{"formula": "O vacancy near the SiO2/4H-SiC(1-100) interface", "case": "at a depth of 1.3 Å in amorphous SiO2 from interface 1, 2-fold coordinated by Si", "xc": "HSE06", "remark": "one site in one model; a metastable level; its rebonding leaves an atom further out short of a bond; not converged with the cell's size; this method missed its lab check", "position of the +2/+1 charge transition level relative to the valence-band maximum of 4H-SiC [eV]": 0.67, "(+2/+1) level below E_C of 4H-SiC [eV]": 2.47, "Fermi level above the amorphous SiO2 VBM at which charge states +2 and +1 have equal formation energy [eV]": 2.85, "E_C − E_t (+2/+1, a-SiO2) [eV]": 4.62}